optB88-vdW gives niobium diphosphide (C2/m) (+3.6% [010] uniaxial strain) a theoretical energy band gap of 0.00 eV.

HSE06+D3(BJ) predicts that nitrogen (C2/c) (remark: doubtful: it relaxed to a cell whose proportions differ from the given one's by over 8%) has a cell volume per atom of 20.9 Å³ per atom.

PET-OMAD-S (machine-learned potential) predicts that Y6Zn4GaSn (C2/m) has a lowest zone-center optical phonon frequency (negative if imaginary) of 62.65 cm^-1.

DFT (LDA) gives Al2GeS (I-42d) ((110) biaxial strain, ε = -0.5%) a cell volume per atom of 21.0 Å³ per atom.

DFT (LDA) gives Co2TiSi2 (I4/mmm) a DOS near EF (about ±0.2 eV) of 0.533 states/eV per atom.

SOGGA predicts that ScZrRuPt (F-43m) ((001) biaxial strain, ε = +2%) has a theoretical energy band gap of 0.00 eV.

DFT (LDA) gives W5Mo (P4/mmm) a cell volume per atom of 15.4 Å³ per atom.

PET-OMat-S (machine-learned potential) gives YNiAg (Cmcm) a lowest zone-center optical phonon frequency (negative if imaginary) of 84.23 cm^-1.